| Compound | Space group | System | Method | Remark | Theoretical strength in shear τ_th (first local maximum of the Cauchy stress) [GPa] | Shear strain (engineering) at peak stress [%] | Change in ideal shear strength relative to the pure host [%] |
|---|---|---|---|---|---|---|---|
| germanium | Fd-3m | ordered alloy with Ti on 1 of 16 Ge sites, neutral Ge15Ti supercell, space group F-43m, (111)[11-2] shear, all other stress components relaxed | r²SCAN | not checked against measurements; earlier instabilities weren't tested | 4.84 | 24.5 | -21.7 |